Calculated properties

Crystal  Space group  System  Method  Remark  Result
Cl2Cs2GeI2  I4/mmm, no. 139  -  r2SCAN  without LO-TO splitting  top zone-centre optical mode 140 cm-1
Se2Te  C2, no. 5  -  HSE06+D3(BJ)  doubtful: it includes the strain energy of another functional's geometry  formation energy from the elements 0.00 eV/atom
intermetallic Cr3MnAl2  P4mm, no. 99  -  r2SCAN  -  density 6.074 g cm⁻³; ⟨dNN⟩ 2.424 angstrom; cell parameter a 2.887 angstrom; unit cell dimension c 8.686 angstrom; average distance from the Al site to its 14 nearest neighbors 2.698 angstrom
GeSi2Sn2  R-3m, no. 166  (0001)-plane biaxial strain: -0.8%  HSE06  -  E(ε) − E(0) 1.602 meV per atom; average in-plane stress (σxx + σyy)/2 (tensile > 0) -1.169 GPa